Computed values

formula, space group, method, DOS near EF (about ±0.2 eV) [states/eV per atom]
Ga5CuY, P4/mmm, HSE06, 0.317